compound	functional	remark	result
formation of GeH3 and HF from GeH4 and a free F atom via gas-phase abstraction	ωB97M-V on a saddle from the learned potential OrbMol-v2	not checked against measurements; DFT didn't confirm this saddle	TS electronic energy relative to isolated reactants (doublet surface) -2.7 kJ/mol
gas-phase conversion of Pt(NH2)F5 to Pt(NH2)2F4 via protonolysis by NH3 with release of HF	PBE0-D3(BJ) on a saddle from the learned potential OrbMol-v2	not checked against measurements; DFT didn't confirm this saddle; strong spin-orbit coupling is left out	singlet TS electronic energy with respect to the isolated reactants -5.0 kJ/mol